First-principles data

We ran DFT-r2SCAN on the TaCu6O8 (100) surface (space group I422) and found that its r²SCAN adsorption energy of F is -0.23 eV.

We ran DFT-r2SCAN on the (100) surface of Ti3TaC4 (space group Pm-3m) and found that its r²SCAN adsorption energy of F is -1.00 eV.